Calculated properties

cubic diamond (C), substitutional Nb atom (Nb_{C}), charge -1, spin 1, about Td symmetry, nucleus: C with 4 C at 1.54 Å, 4.36 Å from the atom with the most spin, mean of 12 alike by HSE => A_iso(¹³C) 1.54 MHz, dipolar ¹³C hyperfine coupling constant T (A∥ = a_iso + 2T) 0.25 MHz, Voronoi atomic spin population ρ 0.002 electrons, spin-up minus spin-down p occupation in the atom's PAW sphere 0.001 electrons
4H-SiC (space group P63mc), Al on Si's site next to Mg on Si's site, 4H polytype, charge 0, spin 3/2, on the hexagonal site of Si and the quasi-cubic site of Si, about Cs symmetry, nucleus: C with 2 Si at 1.83 Å, 1 Al at 1.96 Å and 1 Mg at 2.10 Å, with the most spin by DD-PBE0 on HSE06 geometries => A_iso(¹³C) 10.1 MHz, dipolar ¹³C hyperfine coupling constant T (A∥ = a_iso + 2T) 15.2 MHz, Voronoi atomic spin population ρ 0.523 electrons